compound, system, functional, remark, "E_seg,min (from a bulk Cu substitutional site, negative if bound) [eV]"
Ru at the Cu Σ11 (113) symmetric tilt GB with [11̄0] tilt axis (fcc), 0.85 nm² per solute atom, GGA-PBEsol, the same calculation in r2SCAN missed its lab check, -0.01